* HfO2 on SiO2/Si(001), O atom (bonded to 2 Si at 1.64 to 1.66 Å with an angle of 140°; 5.8 Å from the defect's centre; 1.0 Å into the amorphous SiO2 from the Si/SiO2 interface at the channel's upper face) at interstitial H (charge +1; 0.9 Å into the Si from the Si/SiO2 interface at the channel's upper face) in a stack: PBEsol ΔSCF on HSE06 geometries (remark: atoms' shifts narrowly missed their lab check; one small model of the interface) EB(O 1s, with defect) − EB(O 1s, same atom without defect) 0.13 eV, initial-state component of the O 1s CLS vs. the same atom in the defect-free cell 0.23 eV, core-hole screening contribution to the O 1s shift with respect to the same atom in the absence of the defect -0.10 eV
* gas-phase reaction BF3(thf) → BF3 + THF, thf: tetrahydrofuran: PBE0-D3(BJ) length of the B-O bond to the dissociating ligand before dissociation 1.640 Å, sum of Wiberg-Mayer bond orders to the leaving ligand 0.52, relaxed force constant of the breaking bond 107 N/m, net Bader charge on the leaving group in the reactant 0.08 e, vertical electronic dissociation energy (unrelaxed fragments) 165 kJ mol⁻¹
* N vacancy near the interface of Si3N4 on polar GaN surfaces, 4.0 Å deep in a-Si3N4 on N-face GaN (000-1), interface 2, 3 Si neighbours: r²SCAN (remark: one site in one model; not converged with the cell's size; the same calculation in HSE06 missed its lab check) thermodynamic charge-state transition energy (+3/+1) from the valence band top of GaN 1.23 eV
* β-Si3N4(0001) surface with 6.0 NH2 and 6.0 NH groups per nm², C atom (bonded to H and 2 C) of intact adsorbed hexafluoroacetylacetone (enol), θ = 0.67 nm⁻²: PBEsol ΔSCF on r2SCAN+rVV10 geometries (remark: its lab check passed, but had no case like this; at best metastable, as a reacted form is lower) C 1s core ionization energy (relative to the vacuum level of the surface with no adsorbate, calibrated using one experimental peak) 287.80 eV
* Si0.5Ge0.5(100)-(2×1), with one H on each dimer atom, etch step (*Si)2SiF2 + HF(g) → (*Si)SiF3 + *SiH (HF breaking the Si-Si back bond; once the site has reacted with 1 HF), at the Si that starts bonded to F at 1.60, F at 1.61, Si at 2.34 and Si at 2.35 Å, whose 2.35 Å bond breaks, 1.22 nm² cell: transition-state theory on r2SCAN+rVV10 (remark: this method missed its lab check on barriers; a lower path may exist; one random arrangement of the alloy) log10(r/s⁻¹) for barrier crossing per vacant site from the gas at 1 Torr and 25 °C -15.9, log10(r/s⁻¹) for barrier crossing per vacant site from the gas at 1 Torr and 250 °C -7.8, log10(r/s⁻¹) for barrier crossing per vacant site from the gas at 1 Torr and 600 °C -3.4, common logarithm of the rate coefficient in s⁻¹ for crossing the barrier from the adsorbed state at 25 °C -11.4, common logarithm of the rate coefficient in s⁻¹ for crossing the barrier from the adsorbed state at 250 °C -1.4, common logarithm of the rate coefficient in s⁻¹ for crossing the barrier from the adsorbed state at 600 °C 4.0
* CoCp(CO)2 adsorbed on fluorinated monoclinic HfO2(001), with 7.6 bridging F per nm², 0.95 intact molecules per nm²: RPBE-D3//r2SCAN+rVV10 (remark: not checked against measurements; one of several forms of this termination; the surface is metastable, as it has a lower form) ΔE_ads (negative means binding) -0.56 eV
* amorphous In-Ga-Zn oxide (In:Ga:Zn = 1:1:2), O atom (neighbours In at 2.14 Å (which has 4 O), In at 2.28 Å (6 O), In at 2.32 Å (5 O), In at 2.32 Å (6 O); 2.75 Å from the defect) at an O vacancy (charge +1; the missing O was bonded to 2 In and 2 Zn; nearest metals Zn at 2.0 Å, In at 2.1 Å, In at 2.3 Å, Zn at 2.5 Å and In at 3.2 Å): HSE06 on r2SCAN geometries (remark: not checked against measurements; a learned potential made the glass; this form is never the stable one in HSE06) contact hyperfine parameter for O-17 -66.8 MHz, oxygen-17 principal hyperfine parameter A of smallest magnitude -57.0 MHz, intermediate-magnitude ¹⁷O A-tensor principal component -58.1 MHz, largest-magnitude principal value of the ¹⁷O hyperfine tensor -85.2 MHz
* Mo(CH2CHCHCH2)(CH2CHCCH2)* → Mo(CH2CHCHCH2)* + CH2CHCCH2* on Mo(110): rev-vdW-DF2 (remark: the barrier may be far too high, as the path may not begin at the reactant's lowest pose) molybdenum-carbon distance in the activated complex (bond being broken) 3.36 Å, ν‡ (magnitude of the imaginary frequency, fixed slab) 379 1/cm, net Bader charge of the adsorbate at the transition state -1.46 e, ZPE correction to Ea,fwd 0.02 eV
* clean W(110), reaction MoCp2H2 → C10H11Mo* + H* (by C-H scission; MoCp2H2 = bis(cyclopentadienyl)dihydridomolybdenum) at a full inhibitor layer of acetic acid (bound by AcOH → C2H3O2* + ½ H2; 7.4 per nm²), 1.48 nm² surface unit cell, gas-phase pressure of 10 Pa: transition-state theory on r2SCAN+rVV10 (remark: not checked against measurements; from a constrained structure, not a true saddle; with estimated vibrations) log10(A / s⁻¹) for the reaction from the adsorbed state at 250 °C 12.2, log10[k(250 °C)/s⁻¹] for the adsorbed precursor state reacting -64.6
* the gas-phase reaction SiCl3(NHMe) → SiHCl3 + HN=CH2: CCSD(T)//PBE0-D3(BJ) (remark: not checked against measurements) one-step enthalpy of the transition state relative to the reactants at 298 K 339.0 kJ mol⁻¹
* a-SiO2 with an OH site density of 4.1 sites/nm², (cyclopentadienyl)tris(dimethylamido)hafnium adsorbed on a full inhibitor layer of butanoic acid (bound by nPrCOOH + OH* → C4H7O2* + H2O; 3.4 per nm²), less one molecule per cell,, 1.45 nm² surface unit cell, gas-phase pressure of 10 Pa: transition-state theory on rev-vdW-DF2//r2SCAN+rVV10 (remark: not checked against measurements; one patch of a glass that a learned potential made; the slab has a lower form; with estimated vibrations) base-10 logarithm of the equilibrium fractional coverage of the intact adsorbate at 250 °C, without reactions -5.5
* gas-phase dissociation Al(OMe)3⁻ → Al(OMe)2 + OCH3⁻: ωB97M-V//ωB97X-D3(BJ) (remark: not checked against measurements; the ion is at best metastable) dissociation energy at 0 K 3.44 eV
* amorphous 1:2:1 indium-gallium-zinc oxide, O atom (bonded to 3 Ga; 3.39 Å from the defect) at interstitial H (charge +1; as a hydroxyl; nearest metals Zn at 2.4 Å, Zn at 2.5 Å, Zn at 2.7 Å, Ga at 3.1 Å and Ga at 3.1 Å): r²SCAN (remark: not checked against measurements; a learned potential made the glass; without the cell's charged background, about 0.2 eV higher per unit of positive charge; with the core hole its sign may differ) initial-state O 1s core-level binding energy shift relative to the O average in the defect-free film 0.23 eV, change in the atom's initial-state O 1s binding energy on introducing the defect 0.05 eV
* gas-phase ion-pair formation e⁻ + iPr → CH3CH⁺ (rearranged) + CH3⁻ + e⁻, parent molecule: isopropyl radical: r2SCAN-D4//ωB97X-D3(BJ) (remark: not checked against measurements) Eth (thermochemical, 0 K) 11.54 eV
* amorphous InGaZnO4 (cooled at 270 K/ps), In atom (bonded to 5 O and 1 H; to 5 O without the defect; 2.24 Å from the defect) at interstitial H (charge -1; as H on metal; nearest metals Ga at 1.6 Å, Ga at 2.2 Å, In at 2.2 Å, Ga at 2.8 Å and Zn at 3.0 Å): r²SCAN (remark: such values missed their lab check, which had only other elements; a learned potential made the glass; usually not the lowest form at this charge) ¹¹⁵In nuclear quadrupole coupling constant (C_Q) -233 MHz, ηQ 0.79
* Cl on O's site in amorphous In-Ga-Zn oxide (In:Ga:Zn = 2:2:1), at an O site originally bonded to In at 2.04 Å, In at 2.06 Å, In at 2.07 Å, Fermi level at the conduction band minimum, against ½Cl2 and ½O2: DD-PBE0 (remark: a learned potential made the glass; not checked against measurements; one site in one model) E_form, charge state +1 3.08 eV, E_form, charge state -1 3.65 eV
* electron-impact ion-pair formation from gas-phase AlBr2 giving AlBr⁺ and Br⁻: PBE0-D3(BJ)//ωB97X-D3(BJ) (remark: not checked against measurements) Eth (thermochemical, 0 K) 8.18 eV
* gaseous SeH(OtBu)⁺, doublet, cation of: (tert-butoxo)hydridoselenium: ωB97X-D3(BJ) (remark: the ion is at best metastable) Hirshfeld partial charge on selenium 0.56 e, Hirshfeld net atomic charge of the lone H substituent at the central Se 0.12 e, net charge on the t-BuO group from Hirshfeld population analysis 0.32 e, Hirshfeld atomic spin population of selenium 0.64, spin population (Hirshfeld) of the terminal hydrogen attached to the central selenium 0.01, tert-butoxo ligand spin population (Hirshfeld analysis) 0.35
* α-Al2O3 [R-3c, #167], palladium incorporated on the aluminum sublattice (Pd_Al), defect charge of +1: r²SCAN off-center displacement of Pd 0.07 Å
* TiAlN2 [I41/amd], Ni migration by the vacancy mechanism, an ordered alloy, on N's site, paired with a vacancy of N: r²SCAN Q_Bader(Ni), lowest-energy state -2.16 e, magnetic moment of Ni in the lowest-energy state 0.01 Bohr magnetons, defect relaxation volume in the ground state 9.4 Å3, d_min(Ni-Al) in the lowest-energy configuration 2.12 Å, d_min(Ni-Ti) in the lowest-energy configuration 2.16 Å
* the gas-phase ion-pair formation e⁻ + GaH(OH)2 → Ga(OH)2⁺ + H⁻ + e⁻: CCSD(T)//ωB97X-D3(BJ) (remark: not checked against measurements) Eth (thermochemical, 0 K) 10.48 eV
* gaseous iPr-amd, name: the neutral radical of the N,N'-diisopropylacetamidinato ligand: r2SCAN-D4//ωB97X-D3(BJ) (remark: this method's mean absolute error is over its lab check's limit) adiabatic electron affinity 1.79 eV
* wurtzite AlN with Mg on 8.33% of the cation sites and Ge on 8.33% of the cation sites, stress-free, one quasi-random Al40Mg4Ge4N48 cell: r²SCAN (remark: the same calculation in HSE06 missed its lab check) calculated bandgap energy (counting any defect levels) 3.54 eV
* Al self-diffusion along the Σ11 (332)[1-10] symmetric tilt grain boundary in fcc Al: r²SCAN (remark: this method missed its lab check; may depend on the cell's width) activation energy in the easiest direction minus the bulk value -0.59 eV
* AlCl3 on the Ge(100)-(2×1):Cl surface, one Cl on every dimer atom, 0.78 intact molecules per nm²: RPA+rSE@PBEsol//r2SCAN+rVV10 (remark: not checked against measurements; counts from the monomer, though the vapour can be largely dimers) ΔE_ads (negative means binding) -1.00 eV
* SiC [P63mc, #186], one Si atom replacing one C atom at the (0001)-plane stacking fault SF(4,1), 4H, Zhdanov sequence towards the Si face, q = 0: r2SCAN (VASP) (remark: not checked against measurements) stacking-fault segregation energy (site closest to the fault plane, bulk k-site reference, negative if favorable) 0.022 eV, segregation energy at the most favorable site near the fault (relative to the bulk cubic site, negative if bound) -0.005 eV
* polar orthorhombic ZrO2 (space group Pca2_1) with 3.12% of the cations replaced by Sr and 3.12% by Mo, fully relaxed, single Zr30SrMoO64 SQS: r²SCAN (remark: not checked against measurements) lattice parameter a 5.308 Å, lattice constant b 5.086 Å, lattice constant c 5.115 Å
* otherwise H-covered Si(001)-2×1, band of the antisymmetric Ge-Si stretch of Si bonded to two Cl and two Ge (one mode per cell) at the reacting site after the step SiCl2(g) → SiCl2* (at the two atoms of one dimer (bare Ge and bare Ge)), 2.4 nm² cell: rev-vdW-DF2 (remark: the product may have lower forms) harmonic frequency 337 1/cm
* amorphous 3:1:1 indium-gallium-zinc oxide, In atom (bonded to 5 O; to 6 O without the defect; 3.87 Å from the defect) at an O vacancy (charge 0; the missing O was bonded to 3 In; nearest metals In at 1.7 Å, In at 2.0 Å, In at 2.6 Å, Zn at 3.3 Å and In at 3.6 Å): r²SCAN (remark: not checked against measurements; a learned potential made the glass; with the core hole its sign may differ) initial-state In 1s core-level binding energy shift relative to the In average in the defect-free film 0.19 eV, change in the atom's initial-state In 1s binding energy on introducing the defect 0.03 eV
* scission of surface-bound Al(CH3)ClI into surface-bound AlClI and CH3 on the Al/Sc termination of Al3Sc(111): optB88-vdW//rev-vdW-DF2 (remark: the same calculation in rev-vdW-DF2 missed its lab check) energy barrier for the surface reaction from the adsorbed initial state 1.04 eV, transition-state energy referenced to the vapour-phase reactant -1.07 eV
* HfO2:Ti (Pca2₁, Ti on 6.25% of cation sites), (001) film with εxx = εyy = +1% in the film plane, one quasirandom Hf30Ti2O64 supercell, monodomain, index 1 for the long axis, index 3 for the polarization direction relative to fluorite: r2SCAN+rVV10 (remark: not checked against measurements) piezoelectric stress constant e33 -2.07 C m⁻², piezoelectric stress constant e31 -3.20 C m⁻², piezoelectric stress constant e32 -2.11 C m⁻², piezoelectric stress constant e15 -0.60 C m⁻², piezoelectric stress constant e24 0.48 C m⁻²
* bare, unpassivated (100) TaC, surface C atom (bonded to 6 Ta; 2.2 Å below the surface's top heavy atom; one of 13 alike): RPBE ΔSCF on r2SCAN+rVV10 geometries (remark: its lab check passed, but had no case like this) C 1s XPS peak position on a Fermi-referenced binding-energy scale calibrated with one measured line 283.45 eV, C 1s binding energy shift relative to the substrate peak 0.24 eV